Computed values

| compound | system | functional | remark | result |
|---|---|---|---|---|
| hydroxylated monoclinic HfO2(-111), with 2.3 terminal OH and 2.3 bridging OH per nm² | C atom (bonded to 3 H and C; 1.9 Å above the adsorbate-free surface's top heavy atom) of intact adsorbed ZnEt2, coverage 0.76 per nm² | r²SCAN ΔSCF on r²SCAN+rVV10 geometries | its lab check passed, but had no case like this | C 1s BE (vs. E_vac of the adsorbate-free surface, one-point calibration to experiment) 289.18 eV |
| hydroxylated α-Al2O3(0001), with 15.3 bridging OH per nm² | C atom (in C2H6Si; bonded to 3 H and Si; one of 2 alike) of the adsorbed product of the step O-H* + O-SiMe2(NMe2)* → (O)2SiMe2* + HNMe2 (earlier: SiMe2(NMe2)2 binds at O-H and loses NMe2 as HNMe2), coverage 0.73 per nm² | r²SCAN ΔSCF on r²SCAN+rVV10 geometries | its lab check passed, but had no case like this; the product may have lower forms | C 1s BE (vs. E_vac of the adsorbate-free surface, one-point calibration to experiment) 288.13 eV |
| (101) face of alpha-cristobalite SiO₂ carrying 4.9 hydroxyls per square nanometre as single silanols | C atom (in C6H16HfN2; bonded to 3 H and N; one of 2 alike) of the adsorbed product of the step O-Hf(NEtMe)3* + H → O-Hf(NEtMe)2* + HNEtMe (earlier: Hf(NEtMe)4 binds at O-H and loses NEtMe as HNEtMe), coverage 0.61 per nm² | PBEsol ΔSCF on r²SCAN+rVV10 geometries | its lab check passed, but had no case like this; the product may have lower forms | C 1s BE (vs. E_vac of the adsorbate-free surface, one-point calibration to experiment) 290.89 eV |
| clean AlN(101̄0) slab | C atom (bonded to 3 H and N; one of 2 alike) of intact adsorbed HNMe2, coverage 1.08 per nm² | r²SCAN ΔSCF on r²SCAN+rVV10 geometries | its lab check passed, but had no case like this | C 1s BE (vs. E_vac of the adsorbate-free surface, one-point calibration to experiment) 291.48 eV |
| O-covered Mo(110) (0.50 ML, threefold sites, 2×1) | C atom (in C3H9Si; bonded to 3 H and Si; one of 3 alike) of reacted SiMe3(OEt) (split into C3H9Si (on O) and C2H5O (on Mo)), coverage 0.89 per nm² | r²SCAN ΔSCF on r²SCAN+rVV10 geometries | its lab check passed, but had no case like this; other products may be lower | C 1s core-electron binding energy (CEBE) from E_F on a scale anchored to one measured line 284.14 eV |
| (0001) surface of β-Si₃N₄ with NH₂ and NH coverages of 6.0 and 6.0 nm⁻² | C atom (in C8H8O2Ru; bonded to O and Ru; one of 2 alike) of the adsorbed product of the step Ru(chd)(CO)3 → Ru(chd)(CO)2* + CO (chd = 1,3-cyclohexadiene), coverage 0.67 per nm² | HSE06 ΔSCF on r²SCAN+rVV10 geometries | its lab check passed, but had no case like this; the product may have lower forms | C 1s BE (vs. E_vac of the adsorbate-free surface, one-point calibration to experiment) 291.01 eV |
| bare Ru(0001) | C atom (in CO; bonded to O, and to Ru of the surface) of the adsorbed product of the step Ni(CO)4 → Ni(CO)3* + CO*, coverage 0.99 per nm² | r²SCAN ΔSCF on r²SCAN+rVV10 geometries | its lab check passed, but had no case like this; the product may have lower forms | C 1s core-electron binding energy (CEBE) from E_F on a scale anchored to one measured line 285.57 eV |
| amorphous InGaZnO4 with 6.9 OH per nm² | C atom (in C6H17N2OZr; bonded to 3 H and C; one of 2 alike) of the adsorbed product of the step O-Zr(NEtMe)3* + H2O → O-Zr(NEtMe)2(OH)* + HNEtMe (earlier: Zr(NEtMe)4 binds at O-H and loses NEtMe as HNEtMe), coverage 0.86 per nm² | PBEsol ΔSCF on r²SCAN+rVV10 geometries | its lab check passed, but had no case like this; one small patch, and a learned potential made the glass; the surface is metastable, as it has a lower form; the product may have lower forms | C 1s BE (vs. E_vac of the adsorbate-free surface, one-point calibration to experiment) 289.61 eV |